{"compound": "BiOF", "space_group": "R-3m", "method": "r²SCAN", "F 2p orbital occupancy per atom": 5.7, "VBM-referenced center of mass of the occupied F 2p partial DOS [eV]": -3.48}
{"compound": "ZrGe", "space_group": "Cmcm", "method": "r²SCAN", "density of electronic states at εF [per eV per atom]": 0.29}
{"compound": "C12H18N4O6U", "space_group": "P-1", "method": "r²SCAN+rVV10", "single-crystal elastic constant C45 [GPa]": 0.5, "single-crystal elastic constant C46 [GPa]": 1.0, "single-crystal elastic constant C56 [GPa]": 1.1}
{"compound": "CsTlAl2Cl8", "space_group": "R-3", "method": "r²SCAN+rVV10 shifted to the HSE06 gap", "static refractive index n(0)": 1.69, "high-frequency dielectric constant": 2.85, "n(589 nm)": 1.71, "long-wavelength birefringence": 0.003, "Δn(589 nm)": 0.004, "Abbe number (νd)": 41}